Computed values

HSE06-D3//r2SCAN+rVV10 gives NH<sub>3</sub> adsorbate on a hydroxylated α-Al<sub>2</sub>O<sub>3</sub>(0001) surface with a bridging OH coverage of 15.3 per nm² (intact molecule, surface coverage 0.73 nm^-2) (remark: not checked against measurements) an adsorption energy (negative if bound) of -0.56 eV.
ωB97M-V/SMD//B3LYP-D4 gives the aqueous cleavage of the Si-Si bond of Si(OH)-Si across the dimer of a nine-atom cage cut from Si(100) and capped with H (a cluster model of silicon) by F⁻ (3 additional explicit water molecules, 1 M etchant, associative mechanism) (remark: this method missed its lab check) a Gibbs energy of the reactant complex relative to the separated reactants (25 °C) of 19.1 kJ/mol, a Gibbs energy of the first transition state relative to the separated reactants (Si-F forms, 25 °C) of 72.9 kJ/mol, a Gibbs energy of the first intermediate relative to the separated reactants (adduct, 25 °C) of 25.5 kJ/mol, a Gibbs energy of the second transition state relative to the separated reactants (Si-Si breaks, 25 °C) of 31.4 kJ/mol, a Gibbs energy of the second intermediate relative to the separated reactants (with the bond broken and a new group on the center, 25 °C) of 18.7 kJ/mol and a Gibbs energy of the third transition state relative to the separated reactants (H transfer, 25 °C) of 36.3 kJ/mol.
B2GP-PLYP-D3(BJ)//ωB97X-D3(BJ) predicts that the gas-phase dissociative ionization e⁻ + Hf(NMe2)(OEt) → Hf(OEt)⁺ + NMe2 + 2 e⁻ (remark: not checked against measurements) has a thermochemical threshold energy at 0 K of 9.92 eV.
PBEsol + Boltzmann transport with a constant mean free path predicts that Nb4B3C2 [Cmcm] (r2SCAN structure, axes c < a < b) (remark: not checked against measurements) has a transverse orbital magnetoresistance Δρ/ρ (averaged over three axes, with field times mean free path at 100 T nm) of 4.3 %, a transverse orbital magnetoresistance Δρ/ρ (averaged over three axes, with field times mean free path at 1000 T nm) of 86 %, a longitudinal orbital magnetoresistance Δρ/ρ (averaged over three axes, with field times mean free path at 100 T nm) of 2.2 % and a longitudinal orbital magnetoresistance Δρ/ρ (averaged over three axes, with field times mean free path at 1000 T nm) of 22 %.
r2SCAN+rVV10//rev-vdW-DF2 predicts that the sublimation Zn2(C6H10NS2)4(s) → Zn2(C6H10NS2)4(g) (C6H10NS2 has SMILES S=C([S-])N1CCCCC1) (crystal of discrete molecules packed in P-1, 1 f.u. in the primitive cell) (remark: the same calculation in rev-vdW-DF2 missed its lab check on differences between like compounds) has a static sublimation energy (no vibrations) of 278.3 kJ/mol and a sublimation enthalpy at 298 K (estimated as the static energy minus 2RT) of 273.4 kJ/mol.
r2SCAN+rVV10 predicts that the reaction AsH3(g) + Cl* → AsH2* + HCl(g) (exchange with a surface group; the two bonds swap partners) at a surface Si atom on (111)-oriented Si surface capped with Cl atoms (1.15 nm² supercell) (remark: not checked against measurements) has an adsorption energy before reaction (negative if bound) of -0.15 eV, a reaction energy (from the separated reactants to the separated products) of 0.35 eV, a reaction energy (from the separated reactants to the adsorbed products, before desorption) of 0.17 eV and a desorption energy of the gaseous product of 0.19 eV.
HISS gives a W substitutional on Ga (W<sub>Ga</sub>) in GaN (N↑ − N↓ equivalent to 0 μB at q = +3 and 1 μB at q = +2) (remark: this method missed its lab check) a transition level above valence band (+3/+2) of 1.69 eV and a transition level below conduction band (+3/+2) of 2.37 eV.
r2SCAN meta-GGA predicts that Cl substituting for Ni at the coincidence interface of NiAl(110) with O-terminated α-quartz SiO2(0001) (substituting on the most open Ni site, one solute atom per 1.74 nm², matched at 15:8 surface cells, rotated by 30°, SiO2 strained by 2.9% and 0.8%) (remark: not checked against measurements; an idealized interface, with no sites tried inside the SiO2; the partner has distorted; the solute relaxes over 1 Å off that site) has a segregation energy from a substitutional site in bulk NiAl (negative if bound) of -4.68 eV.
r2SCAN meta-GGA predicts that an extra Tl atom in hydrogenated amorphous silicon carbonitride (SiCN:H) with 39% H (charge +3, mean over cells' lowest sites) (remark: this method missed its lab check; the glass is a bond-switching model) has a distance from Tl to its nearest atom of 2.48 Å.
r2SCAN with HSE06 band edges + a polaron self-interaction correction predicts that an interstitial Zn atom (Zn<sub>i</sub>) in trigonal LiNbO<sub>3</sub> (remark: a lower state may be missing; the guest may have taken a host atom's site) has a zero phonon line (hole capture at charge +1) of 4.42 eV, a relaxation energy (hole capture at charge +1) of 0.59 eV, a mean phonon energy (hole capture at charge +1) of 79 meV, a lower bound on the Huang Rhys factor (hole capture at charge +1) of 7.4, a classical barrier to nonradiative capture (hole capture at charge +1) of 6.23 eV and an emission width at 300 K (hole capture at charge +1) of 0.53 eV.
r2SCAN+rVV10 gives an N atom (in C3H8N; bonded to 2 C, and to Ti of the surface) of the adsorbed product of the step Hf(NEtMe)4 → Hf(NEtMe)3* + NEtMe* on pristine TiN (100) facet (adsorption density 0.86 nm⁻²) (remark: the product may have lower forms) a shortest bond length N-C of 1.44 Å, a longest bond length N-C of 1.45 Å, a bond length N-Ti (to the surface) of 2.01 Å and a height above the adsorbate-free surface's top heavy atom of 2.2 Å.
transition-state theory on r2SCAN+rVV10 gives the reaction [C6H6N]* + Hf(MeCp)2Me2 → Me* + [C6H6N]Hf(MeCp)2Me (Hf(MeCp)2Me2 = dimethylbis(methylcyclopentadienyl)hafnium) at a full inhibitor layer of aniline (bound by aniline + OH* → C6H6N* + H2O; 4.2 per nm²) on amorphous HfO<sub>2</sub> surface with an OH density of 6.7 nm⁻² (10 Pa gas pressure, 1.19 nm² cell) (remark: not checked against measurements; a higher saddle may lie on the way; crowded by its periodic images; from a constrained structure, not a true saddle; one patch of a glass that a learned potential made; with estimated vibrations) a log10 of the net rate per site in s⁻¹, ignoring competing reactions (150 °C) of -22.9, a log10 of the net rate per site in s⁻¹, ignoring competing reactions (250 °C) of -19.1 and a log10 of the net rate per site in s⁻¹, ignoring competing reactions (350 °C) of -16.6.
r2SCAN+rVV10 on r2SCAN geometries predicts that an extra Ga atom in hydrogenated amorphous silicon carbide (SiC:H) with 42% H (mean over cells' lowest sites) (remark: not checked against measurements; the glass is a bond-switching model) has a transition level above valence band (+1/0) of 1.13 eV.
r2SCAN+rVV10 with HSE06 band edges + a polaron self-interaction correction gives an Ag substitutional on Cd (Ag<sub>Cd</sub>) in hexagonal CdS (remark: less sure for a partly filled d or f shell; may be too deep; this method missed its lab check) a transition level above valence band (0/-1) of 0.91 eV and a transition level below conduction band (0/-1) of 1.32 eV. In the lab, CdS (P63mc) shows a defect level above the valence band of 260 meV (for Ag, acceptor).
r2SCAN-D4//PBE0-D3(BJ) gives the gas-phase reaction Hf(NHtBu)(NMe2)3 → Hf(NH2)(NMe2)3 + Me2C=CH2 (remark: not checked against measurements) an activation enthalpy at 298 K (one step) of 277.9 kJ/mol.
r2SCAN meta-GGA predicts that a Ga atom (bonded to 5 O; 3.16 Å from the defect) at interstitial H (charge +1; as a hydroxyl; nearest metals Zn at 2.3 Å, Zn at 2.4 Å, Zn at 2.4 Å, In at 2.5 Å and Zn at 2.6 Å) in amorphous 1:1:4 indium-gallium-zinc oxide (remark: not checked against measurements; a learned potential made the glass; includes a lasting rearrangement of the glass; without the cell's charged background, about 0.2 eV higher per unit of positive charge; with the core hole its sign may differ) has an initial-state Ga 1s binding-energy shift (relative to its element's mean in the defect-free film) of -0.03 eV and an initial-state Ga 1s binding-energy shift (relative to the same atom without the defect) of 0.00 eV.